Simulation summary

CoAg in R-3m, (10-10) surface, 5.5 Å film by r2SCAN => D(E) averaged from about 0.2 eV below to about 0.2 eV above E_F 0.722 states/eV per atom, spin polarization near the Fermi level -49.92 %, maximum site-projected spin moment 2.045 μB
(10-10)-oriented hafnium nitride surface in P63/mmc, No. 194, d_slab = 10.8 Å by vdW-DF-C09 => D(E) averaged from about 0.2 eV below to about 0.2 eV above E_F 0.369 states/eV per atom
(100)-oriented NiCo2Si6 surface in I4/mmm, No. 139, d_slab = 3.8 Å by LDA => D(E) averaged from about 0.2 eV below to about 0.2 eV above E_F 0.483 states/eV per atom
TaTiC2 in R-3m, No. 166 by r2SCAN => D(E) averaged from about 0.2 eV below to about 0.2 eV above E_F 0.266 states/eV per atom